Simulation summary

HfO2(111) (Fm-3m) with a Ti3B4(001) (Immm) overlayer by r2SCAN+rVV10 => interfacial dipole shift 0.62 eV
InP(100) (F-43m) with a Zn3P2(001) (P4_2/nmc) overlayer by r2SCAN+rVV10 => interfacial dipole shift -0.52 eV
HfO2(111) (Fm-3m) with a Sb2TeSe2(0001) (R3m) overlayer by r2SCAN+rVV10 => interfacial dipole shift 0.03 eV
P63/mmc AuSn(10-11) on P4/nmm BaHfN2(001) by r2SCAN+rVV10 => interfacial dipole shift 2.55 eV
CdS(10-10) (P6_3mc) with a Pt2Ge3(100) (Pnma) overlayer by r2SCAN+rVV10 => interfacial dipole shift -0.16 eV
monolayer PbFI stacked on monolayer MoTe2 by r2SCAN+rVV10 => dipole-induced potential step at the interface -0.064 eV
monolayer PbI2 stacked on monolayer BiITe by r2SCAN+rVV10 => dipole-induced potential step at the interface -0.05 eV
Im-3m V(110) on I-42d SiO2(110) by r2SCAN+rVV10 => interfacial dipole shift 0.20 eV